First-principles data

Q: What does PBE give for a (100)-oriented surface of NaBiSSe (Pmn2_1) (6.3 Å slab)?
A: The CBM depth below vacuum is 3.35 eV.

Task: estimate the PBEsol+D3 result for the (10-10) surface of wurtzite MgTe (P63mc) (4.0 Å film).
Answer: CBM depth below vacuum 2.96 eV

Q: What does LDA give for a (010)-oriented surface of WMo (Cmmm) (8.9 Å slab)?
A: The average DOS within approximately ±0.2 eV of the Fermi level is 0.828 states/eV per atom.

Task: estimate the r2SCAN result for a neutral missing La atom (v_{La}) in LaB5C (P4mm) (56-atom cell, μ_i = μ_i(pure element)).
Answer: formation energy 1.88 eV

Q: What does PBEsol give for C substituting for N (site 2 of 4) in Ge3Si3N8 (C2) (1 in 16)?
A: The substitution energy E_sub is 3.03 eV.

Q: What does r2SCAN give for a neutral missing Al atom (v_{Al}) in Hf2W2AlC3 (P-3m1) (48-atom cell, μ_i = μ_i(pure element)) (remark: doubtful: it includes the strain energy of another functional's geometry)?
A: The formation energy is 2.65 eV.

Task: estimate the PBE result for Ga4Al2As3NP2 (C2) (remark: doubtful).
Answer: hole eff. mass (directional harmonic avg.) 0.166 m0

Q: What does PBE give for a Si-on-Ga substitution (Si_{Ga}) (next to 2 As and 2 P) in Ga2Al2As3P (Pm) (1 of 8 replaced) (remark: doubtful: it includes the strain energy of another functional's geometry)?
A: The substitution energy E_sub is 1.49 eV.

Task: estimate the HSE06 result for a (001)-oriented surface of alpha-magnesium dihydride (P4_2/mnm) (18.0 Å slab).
Answer: CBM depth below vacuum 1.65 eV

Task: estimate the PBE result for a neutral missing Ta atom (v_{Ta}) in TaTiSi2 (R-3m) (periodic cell with 28 atoms).
Answer: average DOS within approximately ±0.4 eV of the Fermi level 0.619 states/eV per atom

Q: What does PET-MAD-S 1.6 (machine-learned potential) give for ScNbS4 (P2/m) (remark: doubtful: it includes the strain energy of another functional's geometry)?
A: The E_f is -1.48 eV atom⁻¹.

Task: estimate the PET-MAD-S 1.6 (machine-learned potential) result for a neutral Nb vacancy in NbSe2 (P63/mmc) (24-atom cell, Nb-rich) (remark: doubtful: it includes the strain energy of another functional's geometry).
Answer: formation energy 4.77 eV

Task: estimate the PBEsol result for a neutral N self-interstitial (N_{i}) in WMo3N4 (P-6m2) (periodic cell with 32 atoms).
Answer: average DOS within approximately ±0.4 eV of the Fermi level 0.359 states/eV per atom

Q: What does PBE+D3(BJ) give for a sheet of Mo3SnTe8 (Pm) (2 ML) (remark: doubtful)?
A: The work function φ is 4.55 eV.

Task: estimate the optB88-vdW result for a Pb-on-Sc substitution (Pb_{Sc}) in ScTiN2 (P4/mmm) (1 of 8 replaced) (remark: doubtful: it includes the strain energy of another functional's geometry).
Answer: substitution energy E_sub 9.45 eV

Q: What does PBEsol give for B2 RuAl (Pm-3m)?
A: The average DOS within approximately ±0.4 eV of the Fermi level is 0.729 states/eV per atom.